First-principles data

Within DFT (r2SCAN), hcp-Ru STGB (112̄4)[11̄00] with Al solute (substitutional at a Ru site 2.6 Å from the GB plane, one solute per 0.65 nm²) (remark: this method missed its lab check) is found to have an impurity segregation energy with respect to the substitutional position in bulk Ru (negative = attractive) of 0.07 eV.